Simulation summary

amorphous In-Ga oxide (In:Ga = 1:5), O atom (bonded to 2 In and 1 Ga; 3.84 Å from the defect) at interstitial H (charge -1; as H on metal; nearest metals In at 1.8 Å, Ga at 2.5 Å, Ga at 2.7 Å, Ga at 2.9 Å and Ga at 3.0 Å) / LAK on r²SCAN geometries (remark: such values missed their lab check; a learned potential made the glass; usually not the lowest form at this charge) / ¹⁷O quadrupolar coupling constant C_Q 4.83 MHz
amorphous 4:1:1 indium-gallium-zinc oxide, O atom (bonded to 2 In and 1 Ga; 3.77 Å from the defect) at interstitial H (charge -1; as a hydroxyl; nearest metals In at 2.6 Å, In at 2.7 Å, In at 2.7 Å, In at 3.0 Å and In at 3.1 Å) / r2SCAN (remark: such values missed their lab check; a learned potential made the glass; it may ionize in a larger cell; metals trap two of the electrons, and in HSE06 such forms are almost never as stable as charge +1) / ¹⁷O quadrupolar coupling constant C_Q 5.40 MHz / quadrupolar asymmetry 0.25
In-Ga-O in the amorphous phase (In:Ga at. ratio 1:2), O atom (bonded to 2 In and 1 Ga; 3.94 Å from the defect) at interstitial H (charge +1; as a hydroxyl; nearest metals Ga at 2.3 Å, In at 2.4 Å, In at 2.6 Å, Ga at 2.7 Å and In at 2.9 Å) / r2SCAN (remark: such values missed their lab check; a learned potential made the glass) / ¹⁷O quadrupolar coupling constant C_Q 6.10 MHz / quadrupolar asymmetry 0.08
amorphous 1:4:1 indium-gallium-zinc oxide, O atom (bonded to 1 In and 2 Ga; 3.00 Å from the defect) at an O vacancy (charge 0; the missing O was bonded to 3 Ga; nearest metals Ga at 1.5 Å, Ga at 1.7 Å, Ga at 2.5 Å, Ga at 3.3 Å and Ga at 3.5 Å) / LAK on r²SCAN geometries (remark: such values missed their lab check; a learned potential made the glass) / ¹⁷O quadrupolar coupling constant C_Q 4.95 MHz
In-Ga-O in the amorphous phase (In:Ga at. ratio 2:1), O atom (bonded to 2 In and 2 Ga; to 3 In and 2 Ga without the defect; 3.24 Å from the defect) at an O vacancy holding two H (charge 0; as two H on metals; the missing O was bonded to 2 In and 2 Ga; nearest metals Ga at 2.0 Å, Ga at 2.0 Å, In at 2.6 Å, In at 2.6 Å and Ga at 3.5 Å) / HSE06 on r²SCAN geometries (remark: such values missed their lab check; a learned potential made the glass; the sign means little, as η is near 1) / ¹⁷O quadrupolar coupling constant C_Q 2.74 MHz
In-Zn-O in the amorphous phase (In:Zn at. ratio 2:1), O atom (bonded to 1 In and 3 Zn; 3.88 Å from the defect) at interstitial H (charge -1; as a hydroxyl; nearest metals Zn at 2.4 Å, Zn at 2.6 Å, In at 2.7 Å, In at 2.8 Å and In at 2.8 Å) / HSE06 on r²SCAN geometries (remark: such values missed their lab check; a learned potential made the glass; it may ionize in a larger cell; metals trap two of the electrons, and in HSE06 such forms are almost never as stable as charge +1) / ¹⁷O quadrupolar coupling constant C_Q 1.27 MHz
InGaZnO$_4$ in the amorphous phase, O atom (neighbours Zn at 2.03 Å (which has 4 O), Zn at 2.14 Å (4 O), In at 2.16 Å (5 O), In at 2.18 Å (6 O); 2.6 Å from the defect) at an O vacancy holding one H (charge -1; as H on metal; the missing O was bonded to 3 In and 1 Zn; nearest metals In at 2.1 Å, In at 2.1 Å, In at 2.4 Å, Zn at 2.4 Å and Zn at 3.0 Å) / LAK on r²SCAN geometries (remark: such values missed their lab check; a learned potential made the glass; it may ionize in a larger cell; metals trap two of the electrons, and in HSE06 such forms are almost never as stable as charge +1) / ¹⁷O quadrupolar coupling constant C_Q -3.12 MHz / quadrupolar asymmetry 0.70
amorphous 2:3:1 indium-gallium-zinc oxide, O atom (bonded to 1 In and 2 Ga; 2.78 Å from the defect) at an O vacancy holding one H (charge -1; as H on metal; the missing O was bonded to 1 In, 2 Ga and 1 Zn; nearest metals In at 1.6 Å, Ga at 2.0 Å, Ga at 2.1 Å, Zn at 2.7 Å and Ga at 3.5 Å) / LAK on r²SCAN geometries (remark: such values missed their lab check; a learned potential made the glass; it may ionize in a larger cell; metals trap two of the electrons, and in HSE06 such forms are almost never as stable as charge +1) / ¹⁷O quadrupolar coupling constant C_Q 4.14 MHz
amorphous 1:2:1 indium-gallium-zinc oxide, O atom (bonded to 2 Ga and 1 Zn; 3.91 Å from the defect) at an O vacancy (charge +2; the missing O was bonded to 2 In, 1 Ga and 1 Zn; nearest metals In at 2.3 Å, In at 2.5 Å, Ga at 2.5 Å, Zn at 2.5 Å and In at 3.3 Å) / r2SCAN (remark: such values missed their lab check; a learned potential made the glass) / ¹⁷O quadrupolar coupling constant C_Q 4.98 MHz / quadrupolar asymmetry 0.41
In-Zn-O in the amorphous phase (In:Zn at. ratio 1:5), O atom (bonded to 2 In and 2 Zn at 1.97 to 2.22 Å), no defects, quench #3 / LAK on r²SCAN geometries (remark: such values missed their lab check; a learned potential made the glass) / ¹⁷O quadrupolar coupling constant C_Q 3.01 MHz
Ga-Zn-O in the amorphous phase (Ga:Zn at. ratio 1:1), O atom (bonded to 1 Ga and 3 Zn; 3.28 Å from the defect) at interstitial H (charge -1; as a hydroxyl; nearest metals Zn at 2.3 Å, Zn at 2.4 Å, Ga at 2.6 Å, Zn at 2.9 Å and Ga at 2.9 Å) / LAK on r²SCAN geometries (remark: such values missed their lab check; a learned potential made the glass; metals trap two of the electrons; includes a lasting rearrangement of the glass) / ¹⁷O quadrupolar coupling constant C_Q -2.44 MHz
Ga-Zn-O in the amorphous phase (Ga:Zn at. ratio 2:1), O atom (neighbours Ga at 1.79 Å (which has 4 O), Ga at 1.88 Å (4 O), Ga at 1.98 Å (3 O); 3.05 Å from the defect) at an O vacancy holding one H (charge -1; as H on metal; the missing O was bonded to 3 Ga; nearest metals Ga at 1.5 Å, Ga at 1.7 Å, Ga at 2.1 Å, Zn at 3.6 Å and Ga at 3.6 Å) / r2SCAN (remark: such values missed their lab check; a learned potential made the glass; metals trap two of the electrons) / ¹⁷O quadrupolar coupling constant C_Q 5.69 MHz / quadrupolar asymmetry 0.23
Ga-Zn-O in the amorphous phase (Ga:Zn at. ratio 1:5), O atom (bonded to 1 Ga and 2 Zn; 3.06 Å from the defect) at an O vacancy (charge 0; the missing O was bonded to 2 Ga and 1 Zn; nearest metals Ga at 1.3 Å, Ga at 1.5 Å, Zn at 2.6 Å, Zn at 3.1 Å and Zn at 3.1 Å) / LAK on r²SCAN geometries (remark: such values missed their lab check; a learned potential made the glass) / ¹⁷O quadrupolar coupling constant C_Q 3.49 MHz
amorphous 3:2:1 indium-gallium-zinc oxide, O atom (bonded to 2 Ga and 1 Zn; 3.63 Å from the defect) at interstitial H (charge -1; as a hydroxyl; nearest metals Zn at 2.4 Å, Ga at 2.4 Å, Ga at 2.5 Å, Ga at 2.7 Å and In at 2.9 Å) / HSE06 on r²SCAN geometries (remark: such values missed their lab check; a learned potential made the glass; metals trap two of the electrons, and in HSE06 such forms are almost never as stable as charge +1; includes a lasting rearrangement of the glass) / ¹⁷O quadrupolar coupling constant C_Q 5.34 MHz
amorphous In-Ga-Zn oxide (In:Ga:Zn = 2:1:3), O atom (bonded to 2 In and 1 Zn; 3.88 Å from the defect) at interstitial H (charge -1; as a hydroxyl; nearest metals Zn at 2.2 Å, In at 2.4 Å, In at 2.6 Å, Zn at 2.7 Å and Zn at 2.8 Å) / r2SCAN (remark: such values missed their lab check; a learned potential made the glass; it may ionize in a larger cell; metals trap two of the electrons, and in HSE06 such forms are almost never as stable as charge +1) / ¹⁷O quadrupolar coupling constant C_Q 4.60 MHz / quadrupolar asymmetry 0.54
amorphous In-Ga oxide (In:Ga = 3:1), O atom (bonded to 3 In and 1 Ga; 3.61 Å from the defect) at an O vacancy (charge 0; the missing O was bonded to 3 In and 1 Ga; nearest metals In at 1.7 Å, In at 2.0 Å, Ga at 2.4 Å, In at 2.7 Å and In at 3.6 Å) / LAK on r²SCAN geometries (remark: such values missed their lab check; a learned potential made the glass) / ¹⁷O quadrupolar coupling constant C_Q -2.85 MHz
amorphous 2:1:2 indium-gallium-zinc oxide, O atom (bonded to 2 In, 1 Ga and 1 Zn; 2.88 Å from the defect) at an O vacancy (charge +2; the missing O was bonded to 2 In, 1 Ga and 1 Zn; nearest metals Ga at 1.6 Å, Zn at 1.9 Å, In at 2.5 Å, In at 2.7 Å and In at 3.3 Å) / HSE06 on r²SCAN geometries (remark: such values missed their lab check; a learned potential made the glass; includes a lasting rearrangement of the glass) / ¹⁷O quadrupolar coupling constant C_Q -3.21 MHz
amorphous In-Zn oxide (In:Zn = 1:2), O atom (bonded to 2 In and 3 Zn; 3.10 Å from the defect) at an O vacancy (charge 0; the missing O was bonded to 2 In and 2 Zn; nearest metals Zn at 1.5 Å, Zn at 1.6 Å, In at 2.3 Å, In at 2.6 Å and Zn at 2.9 Å) / LAK on r²SCAN geometries (remark: such values missed their lab check; a learned potential made the glass; the sign means little, as η is near 1) / ¹⁷O quadrupolar coupling constant C_Q -1.80 MHz
In-Zn-O in the amorphous phase (In:Zn at. ratio 1:1), O atom (bonded to 2 In and 2 Zn; 2.82 Å from the defect) at interstitial H (charge -1; as H on metal; nearest metals Zn at 1.7 Å, Zn at 1.8 Å, Zn at 2.8 Å, Zn at 3.1 Å and In at 3.5 Å) / HSE06 on r²SCAN geometries (remark: such values missed their lab check; a learned potential made the glass; usually not the lowest form at this charge) / ¹⁷O quadrupolar coupling constant C_Q 3.05 MHz
amorphous 1:1:4 indium-gallium-zinc oxide, O atom (bonded to 1 In and 3 Zn; 3.44 Å from the defect) at an O vacancy (charge 0; the missing O was bonded to 4 Zn; nearest metals Zn at 1.6 Å, Zn at 1.9 Å, Zn at 1.9 Å, Zn at 3.0 Å and In at 3.6 Å) / r2SCAN (remark: such values missed their lab check; a learned potential made the glass; the sign means little, as η is near 1) / ¹⁷O quadrupolar coupling constant C_Q 2.66 MHz / quadrupolar asymmetry 0.94
Ga-Zn-O in the amorphous phase (Ga:Zn at. ratio 1:2), O atom (bonded to 4 Zn at 1.95 to 2.03 Å), no defects, quench #6 / r²SCAN with semicore states (remark: such values missed their lab check; a learned potential made the glass) / ¹⁷O quadrupolar coupling constant C_Q -1.51 MHz
amorphous In-Ga-Zn oxide (In:Ga:Zn = 3:1:1), O atom (bonded to 3 In and 1 Ga; 3.29 Å from the defect) at an O vacancy with one H 2.2 Å away (charge -1; as H on metal; the missing O was bonded to 4 In; the metals nearest to the vacant site are In at 1.8 Å, In at 2.0 Å, In at 2.4 Å, In at 2.6 Å and In at 3.7 Å) / r2SCAN (remark: such values missed their lab check; a learned potential made the glass; it may ionize in a larger cell; metals trap two of the electrons, and in HSE06 such forms are almost never as stable as charge +1; the sign means little, as η is near 1) / ¹⁷O quadrupolar coupling constant C_Q 2.23 MHz / quadrupolar asymmetry 0.98
amorphous 5:1:3 indium-gallium-zinc oxide, O atom (bonded to 2 In, 1 Ga and 1 Zn; 3.59 Å from the defect) at interstitial H (charge -1; as a hydroxyl; nearest metals Ga at 2.3 Å, Zn at 2.4 Å, In at 2.7 Å, Zn at 2.8 Å and In at 2.9 Å) / HSE06 on r²SCAN geometries (remark: such values missed their lab check; a learned potential made the glass; it may ionize in a larger cell; metals trap two of the electrons, and in HSE06 such forms are almost never as stable as charge +1; includes a lasting rearrangement of the glass) / ¹⁷O quadrupolar coupling constant C_Q 2.52 MHz
In-Ga-O in the amorphous phase (In:Ga at. ratio 1:1), O atom (bonded to 2 In and 1 Ga; 2.97 Å from the defect) at interstitial H (charge +1; as a hydroxyl; nearest metals Ga at 2.5 Å, In at 2.7 Å, In at 2.7 Å, Ga at 2.8 Å and In at 3.1 Å) / HSE06 on r²SCAN geometries (remark: such values missed their lab check; a learned potential made the glass) / ¹⁷O quadrupolar coupling constant C_Q 4.74 MHz
Ga-Zn-O in the amorphous phase (Ga:Zn at. ratio 5:1), O atom (bonded to 2 Ga and 1 Zn; 3.06 Å from the defect) at interstitial H (charge +1; as a hydroxyl; nearest metals Ga at 2.3 Å, Zn at 2.3 Å, Ga at 2.7 Å, Ga at 3.0 Å and Ga at 3.6 Å) / r2SCAN (remark: such values missed their lab check; a learned potential made the glass) / ¹⁷O quadrupolar coupling constant C_Q 4.23 MHz / quadrupolar asymmetry 0.18